Simulation summary

Task: estimate the B3LYP result for chromium(III) sulfate (#148) (remark: in its own antiferromagnetic order).
Answer: magnetic moment 0.00 μB per atom